Calculated properties

- t-zirconium(IV) oxide, Ag-on-Zr substitution (Ag_Zr): DD-RSH-CAM zero-phonon line (ZPL) for electron capture at q = -2 3.92 eV, reorganization energy for electron capture by the q = -2 defect 1.45 eV, avg. phonon energy (e⁻ capture at q = -2) 57 meV, lower bound on the Huang–Rhys factor S for electron capture in charge state -2 25.6, classical electron capture barrier ΔEb (initial charge -2) 1.05 eV, emission peak energy for radiative electron capture in charge state -2 2.47 eV
- rutile titanium(IV) oxide (P4_2/mnm), P-on-Ti substitution (P_Ti): HSE06 (remark: this method missed its lab check on levels) 0–0 transition energy for hole capture starting from charge state 0 2.98 eV, reorganization energy for hole capture by the q = 0 defect 0.96 eV, ⟨ħω⟩ (h⁺ capture, initial q = 0) 77 meV, lower bound on the Huang–Rhys factor S for hole capture in charge state 0 12.4, classical energy barrier for hole capture by multiphonon emission at charge 0 1.07 eV, free-to-bound emission peak (radiative hole capture, initial q = 0) 2.02 eV
- cuprite red copper oxide, In-on-Cu substitution (In_Cu): HSE06 zero-phonon line (ZPL) for electron capture at q = +1 1.47 eV, reorganization energy for electron capture by the q = +1 defect 0.21 eV, avg. phonon energy (e⁻ capture at q = +1) 47 meV, classical electron capture barrier ΔEb (initial charge +1) 1.84 eV, emission peak energy for radiative electron capture in charge state +1 1.26 eV, FWHM at 300 K of the luminescence from electron capture by a centre of charge +1 0.28 eV
- α-trisilicon tetranitride (P31c), Hf-on-Si substitution (Hf_Si), 6c Wyckoff site, 4 N neighbors, mean distance 1.74 Å: HSE06 0–0 transition energy for hole capture starting from charge state -1 5.23 eV, reorganization energy for hole capture by the q = -1 defect 1.04 eV, ⟨ħω⟩ (h⁺ capture, initial q = -1) 83 meV, lower bound on the Huang–Rhys factor S for hole capture in charge state -1 12.5, classical energy barrier for hole capture by multiphonon emission at charge -1 4.24 eV, free-to-bound emission peak (radiative hole capture, initial q = -1) 4.19 eV
- 2H-moly disulfide (P6_3/mmc), Rh-on-Mo substitution (Rh_Mo): r²SCAN+rVV10 with HSE06 band edges 0–0 transition energy for hole capture starting from charge state -1 0.79 eV, reorganization energy for hole capture by the q = -1 defect 0.14 eV, ⟨ħω⟩ (h⁺ capture, initial q = -1) 23 meV, lower bound on the Huang–Rhys factor S for hole capture in charge state -1 6.3, classical energy barrier for hole capture by multiphonon emission at charge -1 0.73 eV, free-to-bound emission linewidth at 300 K (hole capture in charge state -1) 0.21 eV
- C (Fd-3m), Cu on C's site: HSE06 (remark: this method missed its lab check on levels) 0–0 transition energy for hole capture starting from charge state -1 2.74 eV, reorganization energy for hole capture by the q = -1 defect 0.18 eV, ⟨ħω⟩ (h⁺ capture, initial q = -1) 101 meV, lower bound on the Huang–Rhys factor S for hole capture in charge state -1 1.8, classical energy barrier for hole capture by multiphonon emission at charge -1 9.09 eV, free-to-bound emission peak (radiative hole capture, initial q = -1) 2.56 eV
- greenockite (cadmium monosulfide), interstitial N (N_i): HSE06 (remark: a lower state may be missing; this method missed its lab check on levels) 0–0 transition energy for hole capture starting from charge state 0 1.36 eV, reorganization energy for hole capture by the q = 0 defect 0.82 eV, ⟨ħω⟩ (h⁺ capture, initial q = 0) 54 meV, classical energy barrier for hole capture by multiphonon emission at charge 0 0.09 eV
- wurtzite GaN (P63mc), vanadium (V, which isn't a vacancy) on Ga's site: HSE06 (remark: this method missed its lab check on levels) 0–0 transition energy for hole capture starting from charge state 0 1.71 eV, reorganization energy for hole capture by the q = 0 defect 0.66 eV, ⟨ħω⟩ (h⁺ capture, initial q = 0) 80 meV, lower bound on the Huang–Rhys factor S for hole capture in charge state 0 8.3, classical energy barrier for hole capture by multiphonon emission at charge 0 0.42 eV, free-to-bound emission peak (radiative hole capture, initial q = 0) 1.05 eV
- zinc-blende ZnSe (F-43m), Sb on Zn's site: r²SCAN with HSE06 band edges 0–0 transition energy for hole capture starting from charge state 0 1.82 eV, reorganization energy for hole capture by the q = 0 defect 0.53 eV, ⟨ħω⟩ (h⁺ capture, initial q = 0) 14 meV, lower bound on the Huang–Rhys factor S for hole capture in charge state 0 37.2, classical energy barrier for hole capture by multiphonon emission at charge 0 0.78 eV, free-to-bound emission linewidth at 300 K (hole capture in charge state 0) 0.40 eV
- diamond-cubic germanium, interstitial Ta (Ta_i): HSE06 (remark: an unsure finite-size correction; a lower state may be missing; a charge may not be stable; this method missed its lab check on levels) zero-phonon line (ZPL) for electron capture at q = +2 0.56 eV, reorganization energy for electron capture by the q = +2 defect 0.08 eV, avg. phonon energy (e⁻ capture at q = +2) 20 meV, lower bound on the Huang–Rhys factor S for electron capture in charge state +2 3.7, classical electron capture barrier ΔEb (initial charge +2) 0.77 eV, emission peak energy for radiative electron capture in charge state +2 0.48 eV
- cubic SrTiO3 (Pm-3m), Fe on Sr's site: DD-RSH-CAM (remark: this method missed its lab check on levels) 0–0 transition energy for hole capture starting from charge state 0 2.84 eV, reorganization energy for hole capture by the q = 0 defect 1.37 eV, ⟨ħω⟩ (h⁺ capture, initial q = 0) 60 meV, lower bound on the Huang–Rhys factor S for hole capture in charge state 0 22.8, classical energy barrier for hole capture by multiphonon emission at charge 0 0.40 eV, free-to-bound emission peak (radiative hole capture, initial q = 0) 1.47 eV
- 2H-aluminium nitride, interstitial W (W_i): DD-RSH-CAM (remark: a lower state may be missing; this method missed its lab check on levels) 0–0 transition energy for hole capture starting from charge state +1 3.58 eV, reorganization energy for hole capture by the q = +1 defect 0.64 eV, ⟨ħω⟩ (h⁺ capture, initial q = +1) 88 meV, lower bound on the Huang–Rhys factor S for hole capture in charge state +1 7.3, classical energy barrier for hole capture by multiphonon emission at charge +1 3.36 eV, free-to-bound emission peak (radiative hole capture, initial q = +1) 2.94 eV
- cristobalite-like germanium(IV) selenide (I-42d), La-on-Ge substitution (La_Ge): HSE06 (remark: a charge may not be stable; not checked against measurements) zero-phonon line (ZPL) for electron capture at q = 0 1.65 eV, reorganization energy for electron capture by the q = 0 defect 0.83 eV, avg. phonon energy (e⁻ capture at q = 0) 16 meV, lower bound on the Huang–Rhys factor S for electron capture in charge state 0 51.1, classical electron capture barrier ΔEb (initial charge 0) 0.20 eV, emission peak energy for radiative electron capture in charge state 0 0.82 eV
- cubic scandium sesquioxide, Mo-on-Sc substitution (Mo_Sc), substitutional site 8a, coordination number 6 with O ligands, mean bond length at the site 2.12 Å: r²SCAN with HSE06 band edges zero-phonon line (ZPL) for electron capture at q = +2 3.01 eV, reorganization energy for electron capture by the q = +2 defect 0.88 eV, avg. phonon energy (e⁻ capture at q = +2) 80 meV, lower bound on the Huang–Rhys factor S for electron capture in charge state +2 11.0, classical electron capture barrier ΔEb (initial charge +2) 1.28 eV, FWHM at 300 K of the luminescence from electron capture by a centre of charge +2 0.66 eV
- monoclinic hafnium(IV) oxide (P2_1/c), Y-on-Hf substitution (Y_Hf): r²SCAN with HSE06 band edges + a polaron self-interaction correction (remark: a charge may not be stable; this method missed its lab check on levels) zero-phonon line (ZPL) for electron capture at q = 0 4.93 eV, reorganization energy for electron capture by the q = 0 defect 1.05 eV, avg. phonon energy (e⁻ capture at q = 0) 49 meV, lower bound on the Huang–Rhys factor S for electron capture in charge state 0 21.2, classical electron capture barrier ΔEb (initial charge 0) 3.61 eV, FWHM at 300 K of the luminescence from electron capture by a centre of charge 0 0.62 eV
- tetragonal barium metatitanate (P4mm), Mo-on-Ba substitution (Mo_Ba): HSE06 (remark: the perfect host is probably unstable at 0 K) 0–0 transition energy for hole capture starting from charge state +3 1.76 eV, reorganization energy for hole capture by the q = +3 defect 0.87 eV, ⟨ħω⟩ (h⁺ capture, initial q = +3) 74 meV, lower bound on the Huang–Rhys factor S for hole capture in charge state +3 11.7, classical energy barrier for hole capture by multiphonon emission at charge +3 0.23 eV, free-to-bound emission peak (radiative hole capture, initial q = +3) 0.89 eV